According to DFT-LDA, the (100) face of Hg4ZnTe5 (I-4m2) (4.6 Å slab) (remark: doubtful: it includes the strain energy of another functional's geometry) has a surface energy γ of 0.23 J m-2.
According to GGA-PBE, the (010) face of Pt3Se2Te4 (Cm) (4.0 Å slab) has a surface energy γ of 0.34 J m-2.
According to GGA-PBE, the (100) face of K2PtH4 (I4/mmm) (14.2 Å slab) (remark: doubtful: it includes the strain energy of another functional's geometry) has a surface energy γ of 0.27 J m-2.
At the GGA-PBEsol level, the (010) face of monoclinic HfO2 (P2_1/c) (7.7 Å slab) shows a surface energy γ of 2.73 J m-2.
At the GGA-PBEsol level, the (010) face of SnGeSTe (Cm) (4.2 Å slab) (remark: doubtful: it includes the strain energy of another functional's geometry) shows a surface energy γ of 0.27 J m-2.
At the DFT-LDA level, the (0001) face of beta-Ge3N4 (P6_3/m) (6.2 Å slab) shows a surface energy γ of 2.35 J m-2.
At the rev-vdW-DF2 level, the (001) face of epsilon-FeSi (P2_13) (4.4 Å slab) (remark: doubtful: it includes the strain energy of another functional's geometry) shows a surface energy γ of 2.67 J m-2.
At the r²SCAN level, the (11-20) face of In2GaPAs2 (P3m1) (4.2 Å slab) (remark: doubtful: it includes the strain energy of another functional's geometry) shows a surface energy γ of 0.46 J m-2.
At the GGA-PBEsol level, the (010) face of MgPbS2 (Pmmn) (17.1 Å slab) shows a surface energy γ of 0.19 J m-2.
At the GGA-PBEsol level, the (0001) face of Co3Ga (P6_3/mmc) (8.1 Å slab) shows a surface energy γ of 1.93 J m-2.
At the LAK level, the (001) face of BiAsO4 (I4_1/a) (11.6 Å slab) (remark: doubtful: it includes the strain energy of another functional's geometry) shows a surface energy γ of 0.65 J m-2.
According to PBE+D3(BJ), the (100) surface of Ag2InAlSe4 (I-4) (9.0 Å film) (remark: doubtful: it includes the strain energy of another functional's geometry) has a surface energy γ of 0.80 J m-2.
According to r²SCAN, the (11-20) face of ScAlN2 (P3m1) (6.7 Å slab) has a surface energy γ of 1.58 J m-2.
According to MACE-MPA-0 (machine-learned potential), the (001) surface of Co2Cu (P2/m) (6.1 Å film) has a surface energy γ of 1.57 J m-2.
At the MEAM (force field) level, the (010) face of MnFeCo2 (Imm2) (8.0 Å slab) shows a surface energy γ of 2.05 J m-2.
At the PBEsol+D3 level, the (110) face of chalcopyrite CuAlTe2 (8.6 Å slab) (remark: doubtful: it includes the strain energy of another functional's geometry) shows a surface energy γ of 0.57 J m-2.
According to GGA-PBE, the (111) surface of L12 MnPt3 (Pm-3m) (4.5 Å film) has a surface energy γ of 1.64 J m-2.
At the r²SCAN level, the (11-20) surface of KNaGe7 (P3m1) (12.6 Å film) (remark: doubtful: it includes the strain energy of another functional's geometry) shows a surface energy γ of 0.20 J m-2.
According to GGA-PBE, the (110) surface of RuNiAl2 (P4/mmm) (8.4 Å film) (remark: doubtful: it includes the strain energy of another functional's geometry) has a surface energy γ of 1.91 J m-2.
According to PET-OMat-S (machine-learned potential), the (110) face of W3Mo2 (I4/mmm) (4.4 Å slab) has a surface energy γ of 2.88 J m-2.
According to r²SCAN, the (001) face of PdTe2 (Pa-3) (13.5 Å slab) (remark: doubtful: it includes the strain energy of another functional's geometry) has a surface energy γ of 0.26 J m-2.
At the WC level, the (10-10) face of hcp Cu (P6_3/mmc) (6.6 Å slab) (remark: doubtful: it includes the strain energy of another functional's geometry) shows a surface energy γ of 1.67 J m-2. In the lab, Cu (Fm-3m) shows a mean surface energy of 1.67 J/m² (solid-vapour, used for boundary data at 1065 C).
At the PBEsol+D3(BJ) level, the (110) face of B1 MgS (14.6 Å slab) (remark: doubtful: it includes the strain energy of another functional's geometry) shows a surface energy γ of 1.46 J m-2.
According to PET-OMat-S (machine-learned potential), the (110) surface of LiMgPdHg (F-43m) (4.6 Å film) has a surface energy γ of 0.72 J m-2.